First-principles data

rev-vdW-DF2//r²SCAN+rVV10 predicts that SiF2 adsorbed on Si(100)-(2×1), with one H on each dimer atom (coverage 0.85 per nm², reacted: its Si on 2 Si, inserted into a surface bond, and in the surface 1 Si-Si bond opened) (remark: not checked against measurements; other products may be lower) has a reactive adsorption energy from the gas (negative if exothermic) of -1.60 eV. r²SCAN+rVV10 predicts that SiMe3(NMe2) adsorbed on fluorinated bixbyite In2O3(111), with 3.4 bridging F per nm² (coverage 0.56 per nm², reacted: split into SiC4H12N (on O) and CH3 (on O), 1 Si-C bond opened) (remark: not checked against measurements; electrons probably enter the slab's conduction band, so it's sensitive to the cell and method; other products may be lower) has a reactive adsorption energy from the gas (negative if exothermic) of -0.61 eV. r²SCAN+rVV10 predicts that acetic acid adsorbed on Si0.5Ge0.5(100), with OH on each dimer's Si and H on its Ge, on alternate sides of the row (coverage 0.82 per nm², reacted: 1 of its O on 1 Si, 1 of its C on 1 Ge, inserted into a surface bond, and in the surface 1 Ge-Si bond opened) (remark: not checked against measurements; one random arrangement of the alloy; other products may be lower) has a reactive adsorption energy from the gas (negative if exothermic) of -1.08 eV. r²SCAN+rVV10 gives the OH adsorption complex on an amorphous SiO2 surface carrying Si-CH3 groups (4.1 groups/nm²) (coverage 0.69 per nm², reacted: its O on 1 Si, CH3 came loose from the slab, and in the surface 1 Si-C bond opened) (remark: not checked against measurements; one small patch, and a learned potential made the glass; other products may be lower) a reactive adsorption energy from the gas (negative if exothermic) of -2.52 eV.